Calculated properties

1. Y substituting for Al at the (01-12) twin boundary in corundum Al2O3, most stable site, charge 0, one solute atom per 0.98 nm²: DFT (r2SCAN) minimum Y-O distance from the solute 2.10 Å, minimum Y-Al distance from the solute 2.83 Å, net atomic charge of the Y solute (Bader) 2.19 e, Voronoi volume of the Y solute 9.9 Å³